DFT results

Within MACE-MPA-0 (machine-learned potential), In$_3$B$_2$NAs$_4$ (R3m, rhombohedral) is found to have a Hill-averaged shear modulus G$_H$ of 21.11 GPa, a polycrystalline Young's modulus (Hill) of 56.97 GPa, an elastic modulus C$_{11}$ of 86.12 GPa, an elastic modulus C$_{12}$ of 36.05 GPa, an elastic modulus C$_{13}$ of 57.12 GPa and an elastic modulus C$_{33}$ of 112.8 GPa.
Within PBEsol, ordered Cs$_{0.5}$K$_{1.5}$AgAs (Pm, monoclinic) is found to have a Hill-averaged shear modulus G$_H$ of 9.60 GPa, a polycrystalline Young's modulus (Hill) of 25.03 GPa, a max. Γ phonon freq. (computed cell) of 225.6 1/cm, a formation energy referenced to the Cmcm phases of Cs$_2$AgAs and K$_2$AgAs of 14.07 meV atom⁻¹, a Poisson's ratio (Voigt–Reuss–Hill average) of 0.303 and a longitudinal sound velocity v$_l$ (polycrystalline) of 2.858 km s⁻¹.
La$_4$SnSe$_3$ (I4/mmm, tetragonal) was studied in MACE-MPA-0 (machine-learned potential), where its Hill-averaged shear modulus G$_H$ equals 32.30 GPa, its polycrystalline Young's modulus (Hill) equals 82.26 GPa, its elastic modulus C$_{11}$ equals 142.8 GPa, its elastic modulus C$_{12}$ equals 18.43 GPa, its elastic modulus C$_{13}$ equals 18.56 GPa and its elastic modulus C$_{33}$ equals 147.8 GPa.
LuCuSe$_2$ (C2/m, monoclinic) was studied in PBEsol, where its Hill-averaged shear modulus G$_H$ equals 30.02 GPa, its polycrystalline Young's modulus (Hill) equals 76.98 GPa, its Poisson's ratio (Voigt–Reuss–Hill average) equals 0.282, its longitudinal sound velocity v$_l$ (polycrystalline) equals 3.581 km s⁻¹ and its polycrystalline transverse sound velocity equals 1.972 km s⁻¹.
Within PET-MAD-S 1.6 (machine-learned potential), strontium chromate (I4$_1$/amd, tetragonal) is found to have a Hill-averaged shear modulus G$_H$ of 25.19 GPa, a polycrystalline Young's modulus (Hill) of 67.14 GPa, an elastic modulus C$_{11}$ of 127.0 GPa, an elastic modulus C$_{12}$ of 19.19 GPa, an elastic modulus C$_{13}$ of 37.49 GPa and an elastic modulus C$_{33}$ of 170.9 GPa.
Within PBEsol, LaZrSbO$_6$ (P312, trigonal) is found to have a Hill-averaged shear modulus G$_H$ of 53.16 GPa, a polycrystalline Young's modulus (Hill) of 140.9 GPa, an elastic modulus C$_{11}$ of 246.3 GPa, an elastic modulus C$_{12}$ of 126.7 GPa and an elastic modulus C$_{13}$ of 94.03 GPa.
Within PET-MAD-S 1.6 (machine-learned potential), Pd$_2$Zn$_3$ (R-3m, rhombohedral) is found to have a Hill-averaged shear modulus G$_H$ of 24.50 GPa, a polycrystalline Young's modulus (Hill) of 68.75 GPa, an elastic modulus C$_{11}$ of 208.9 GPa, an elastic modulus C$_{12}$ of 94.41 GPa, an elastic modulus C$_{13}$ of 71.08 GPa and an elastic modulus C$_{33}$ of 180.8 GPa.
Cd$_3$HgZn$_2$Te$_3$Se$_3$ (Cm, monoclinic) was studied in Stillinger-Weber (force field), where its Hill-averaged shear modulus G$_H$ equals 23.97 GPa, its polycrystalline Young's modulus (Hill) equals 62.45 GPa, its max. Γ phonon freq. (computed cell) equals 291.4 1/cm, its formation energy referenced to the Cm phases of Cd$_3$HgZn$_2$Te$_6$ and Cd$_3$HgZn$_2$Se$_6$ equals 4.967 meV atom⁻¹, its Poisson's ratio (Voigt–Reuss–Hill average) equals 0.303 and its longitudinal sound velocity v$_l$ (polycrystalline) equals 3.708 km s⁻¹.
Zr$_3$PtGa$_5$ (P-62m, hexagonal) was studied in PET-OMat-S (machine-learned potential), where its Hill-averaged shear modulus G$_H$ equals 42.95 GPa, its polycrystalline Young's modulus (Hill) equals 114.4 GPa, its elastic modulus C$_{11}$ equals 147.1 GPa, its elastic modulus C$_{12}$ equals 97.83 GPa, its elastic modulus C$_{13}$ equals 88.97 GPa and its elastic modulus C$_{33}$ equals 179.3 GPa.
ordered KSn$_{0.5}$Ge$_{0.5}$Br$_3$ (R3, rhombohedral) was studied in MACE-MPA-0+D3(BJ) (machine-learned potential), where its Hill-averaged shear modulus G$_H$ equals 5.45 GPa, its polycrystalline Young's modulus (Hill) equals 15.00 GPa, its elastic modulus C$_{11}$ equals 37.56 GPa, its elastic modulus C$_{12}$ equals 22.69 GPa, its elastic modulus C$_{13}$ equals 18.72 GPa and its elastic modulus C$_{33}$ equals 17.16 GPa.
Within PET-OMat-S (machine-learned potential), HfPbSi$_2$O$_8$ (I-4m2, tetragonal) is found to have a Hill-averaged shear modulus G$_H$ of 78.74 GPa, a polycrystalline Young's modulus (Hill) of 204.7 GPa, an elastic modulus C$_{11}$ of 306.2 GPa, an elastic modulus C$_{12}$ of 37.08 GPa, an elastic modulus C$_{13}$ of 125.1 GPa and an elastic modulus C$_{33}$ of 393.1 GPa.
Within PBEsol, BeAl2Se4 (I-4) is found to have a Hill-averaged shear modulus G$_H$ of 30.92 GPa, a polycrystalline Young's modulus (Hill) of 76.67 GPa, an elastic modulus C$_{11}$ of 74.99 GPa, an elastic modulus C$_{12}$ of 38.95 GPa, an elastic modulus C$_{13}$ of 34.70 GPa and an elastic modulus C$_{33}$ of 75.78 GPa.
Within PET-OMAD-S (machine-learned potential), SrCa$_2$As$_2$ (P-3m1, trigonal) is found to have a Hill-averaged shear modulus G$_H$ of 21.15 GPa, a polycrystalline Young's modulus (Hill) of 53.50 GPa, an elastic modulus C$_{11}$ of 71.08 GPa, an elastic modulus C$_{12}$ of 29.16 GPa, an elastic modulus C$_{13}$ of 28.57 GPa and an elastic modulus C$_{33}$ of 40.76 GPa.
Rb$_2$NaCdF$_6$ (Fm-3m, cubic) was studied in PET-MAD-S 1.6 (machine-learned potential), where its Hill-averaged shear modulus G$_H$ equals 21.06 GPa, its polycrystalline Young's modulus (Hill) equals 53.57 GPa, its elastic modulus C$_{11}$ equals 75.17 GPa, its elastic modulus C$_{12}$ equals 21.09 GPa, its elastic modulus C$_{44}$ equals 17.81 GPa and its Poisson's ratio (Voigt–Reuss–Hill average) equals 0.272.
Within PET-OMAD-S (machine-learned potential), Ba$_2$Sb (Fm-3m, cubic) is found to have a Hill-averaged shear modulus G$_H$ of 10.20 GPa, a polycrystalline Young's modulus (Hill) of 27.16 GPa, an elastic modulus C$_{11}$ of 40.43 GPa, an elastic modulus C$_{12}$ of 20.00 GPa, an elastic modulus C$_{44}$ of 10.19 GPa and a Poisson's ratio (Voigt–Reuss–Hill average) of 0.331.
Within HSE06, MnCoAl (P4/nmm, tetragonal) (remark: doubtful) is found to have a Hill-averaged shear modulus G$_H$ of 48.44 GPa, a polycrystalline Young's modulus (Hill) of 119.7 GPa, an elastic modulus C$_{11}$ of 166.3 GPa, an elastic modulus C$_{12}$ of 44.37 GPa, an elastic modulus C$_{13}$ of 64.56 GPa and an elastic modulus C$_{33}$ of 68.35 GPa.
La$_3$GaO (P4/mmm, tetragonal) was studied in MACE-MPA-0 (machine-learned potential) (remark: doubtful: it relaxed to a cell whose proportions differ from the given one's by over 8%), where its Hill-averaged shear modulus G$_H$ equals 21.78 GPa, its polycrystalline Young's modulus (Hill) equals 58.20 GPa, its elastic modulus C$_{11}$ equals 84.14 GPa, its elastic modulus C$_{12}$ equals 40.42 GPa, its elastic modulus C$_{13}$ equals 52.83 GPa and its elastic modulus C$_{33}$ equals 72.68 GPa.
CaAgSb (F-43m, cubic) was studied in vdW-DF-cx, where its Hill-averaged shear modulus G$_H$ equals 27.65 GPa, its polycrystalline Young's modulus (Hill) equals 71.68 GPa, its elastic modulus C$_{11}$ equals 89.30 GPa, its elastic modulus C$_{12}$ equals 43.32 GPa and its elastic modulus C$_{44}$ equals 31.27 GPa.
Within PET-MAD-S 1.6 (machine-learned potential), Cu$_2$HgGeTe$_3$Se (Cm, monoclinic) is found to have a Hill-averaged shear modulus G$_H$ of 20.54 GPa, a polycrystalline Young's modulus (Hill) of 54.42 GPa, a max. Γ phonon freq. (computed cell) of 229.0 1/cm, a Poisson's ratio (Voigt–Reuss–Hill average) of 0.325, a longitudinal sound velocity v$_l$ (polycrystalline) of 3.477 km s⁻¹ and a polycrystalline transverse sound velocity of 1.771 km s⁻¹.
SnSi$_2$Ge$_2$O$_9$ (C2, monoclinic) was studied in PBEsol, where its Hill-averaged shear modulus G$_H$ equals 39.96 GPa, its polycrystalline Young's modulus (Hill) equals 106.6 GPa, its max. Γ phonon freq. (computed cell) equals 1059 1/cm, its formation energy referenced to the C2 phases of SnGe$_4$O$_9$ and SnSi$_4$O$_9$ equals -12.22 meV atom⁻¹, its Poisson's ratio (Voigt–Reuss–Hill average) equals 0.334 and its longitudinal sound velocity v$_l$ (polycrystalline) equals 5.902 km s⁻¹.
KB$_2$BiO$_6$ (R-3, rhombohedral) was studied in SevenNet-l3i5 (machine-learned potential), where its Hill-averaged shear modulus G$_H$ equals 24.96 GPa, its polycrystalline Young's modulus (Hill) equals 63.09 GPa, its elastic modulus C$_{11}$ equals 121.4 GPa, its elastic modulus C$_{12}$ equals 31.65 GPa, its elastic modulus C$_{13}$ equals 26.06 GPa and its elastic modulus C$_{33}$ equals 43.00 GPa.
Within PBEsol, CaY$_2$SnO$_6$ (R3, rhombohedral) is found to have a Hill-averaged shear modulus G$_H$ of 60.10 GPa, a polycrystalline Young's modulus (Hill) of 156.9 GPa, an elastic modulus C$_{11}$ of 245.0 GPa, an elastic modulus C$_{12}$ of 123.9 GPa and an elastic modulus C$_{13}$ of 86.12 GPa.
Within PET-MAD-S 1.6 (machine-learned potential), ordered W$_{0.375}$Mo$_{0.625}$ (P4mm, tetragonal) is found to have a Hill-averaged shear modulus G$_H$ of 104.9 GPa, a polycrystalline Young's modulus (Hill) of 268.3 GPa, an elastic modulus C$_{11}$ of 345.7 GPa, an elastic modulus C$_{12}$ of 129.0 GPa, an elastic modulus C$_{13}$ of 130.9 GPa and an elastic modulus C$_{33}$ of 347.6 GPa.
Within PET-MAD-S 1.6 (machine-learned potential), ordered Mg$_{0.5}$Cd$_{0.5}$SiP$_2$ (I-4, tetragonal) is found to have a Hill-averaged shear modulus G$_H$ of 38.27 GPa, a polycrystalline Young's modulus (Hill) of 98.23 GPa, an elastic modulus C$_{11}$ of 118.4 GPa, an elastic modulus C$_{12}$ of 54.99 GPa, an elastic modulus C$_{13}$ of 60.77 GPa and an elastic modulus C$_{33}$ of 93.20 GPa.